DFT results

Calculations on Hg2Zn4S5Se in R3m, #160 (under biaxial strain of +2% in the (0001) plane) with HSE06 (remark: without LO-TO splitting) yield a top zone-centre optical mode of 328 cm⁻¹.

With PET-OMat-S (machine-learned potential), we obtain for Ga4N2PAs in P3m1 (remark: without LO-TO splitting) a top zone-centre optical mode of 582 cm⁻¹.

With HSE06, we obtain for the Pd-Au-Ni-Sn compound PdAuNiSn2 in P3m1, #156 (under biaxial strain of +1% in the (10-10) plane) (remark: without LO-TO splitting) a top zone-centre optical mode of 208 cm⁻¹.

Calculations on Sc2AlN3 in C2/m (+0.75% shear strain between [010] and [100]) with HSE06 (remark: without LO-TO splitting) yield a top zone-centre optical mode of 779 cm⁻¹.